First-principles data

HSE06+D3 predicts that ordered Cd₀.₅Zn₀.₅PbAs₂ (#82) has a volume of 27.0 Å³/atom.
r²SCAN gives gamma-lithium beryllium silicate a net moment of 0.00 μB/atom.
r2SCAN+rVV10 gives La₅C₂I₉ (#2) a largest acousto-optic figure of merit for longitudinal sound of 201.33 10⁻¹⁵ s³/kg, a largest Brillouin figure n⁷p²/ρv of 2310.1 10⁻⁹ m² s/kg, a change of the mean refractive index with pressure of 66.16 10⁻³ per GPa and a largest stress-optic coefficient of 26.4 per TPa.
r2SCAN+DMFT at 600 K with a fixed double counting, paramagnetic, with an assumed rate for phonons gives Ca2Co12P7 (P-6) a resistivity at 600 K by DMFT of 193 μΩ cm.
Boltzmann transport at a constant relaxation time (r2SCAN's bands fitted to HSE06's, with spin-orbit coupling) predicts that chalcopyrite copper aluminum telluride (temperature: 900, bands: hse06, doping: 19) has a Seebeck coefficient with 10¹⁹ electrons per cm³ at 900 K from the bands alone of -511 μV/K, a conductivity mass with 10¹⁹ electrons per cm³ at 900 K of 0.45 mₑ, a complexity factor with 10¹⁹ electrons per cm³ at 900 K of 7.8, a peak power factor with electrons at 900 K for 10 fs of 122.6 μW/(cm K²), a peak power factor with electrons at 900 K for 10 fs along the best axis of 134.6 μW/(cm K²) and a ratio of the best axis's peak power factor with electrons at 900 K to the worst axis's at that doping of 1.4.
Boltzmann equation in r2SCAN predicts that Suzuki-type Na₆CdCl₈ has a mean width of the phonons, as a share of their frequency, at 300 K by the Boltzmann equation in r2SCAN of 4.61 %.
r2SCAN+rVV10 gives LiAu₂Ga₂ (#164) a bulk modulus of 87 GPa.
r2SCAN+rVV10 predicts that beta-silicon nitride (#176) has a density of 3.21 g/cm³, an energy above competing phases of -519 meV/atom and a cohesive energy of 6.15 eV/atom. Experiment gives it a density of 3200 kg/m³ (β). Experiment gives Si3N4 (α, P31c) a cohesive energy of 3993.2 kJ/mol.
r²SCAN gives lead tellurite (PbTeO₃) (#76) a bulk modulus of 36 GPa.
PBEsol gives TbCoGa₅ (#123) an energy of formation of -0.52 eV/atom.
r2SCAN, with independent particles gives MnV2TeO7 (P-1) (gap: own, wavelength: 365, period: 100, width: 30, height: 150) a film's refractive index n at 365 nm of 2.29 and a film's extinction coefficient k at 365 nm of 0.43.
PBEsol gives Pd3Pt2 (I4/mmm) a net moment of 0.00 μB/atom.